| Formula | Space group | Case | Method | Remark | Result |
|---|---|---|---|---|---|
| Mo2Cu2O5 | Pmma | - | DFT-r2SCAN | - | total magnetic moment per atom 0.00 Bohr magnetons per atom |
| V2Si | I4/mcm | - | DFT-r2SCAN | the magnetic order is undecided | total magnetic moment per atom 0.20 Bohr magnetons per atom |
| InFeMg3N4 | C2221 | - | DFT-r2SCAN | - | total magnetic moment per atom 0.00 Bohr magnetons per atom |
| Be2W2C3 | P63/mmc | (0001) surface | DFT-r2SCAN | - | work function Φ 3.60 eV |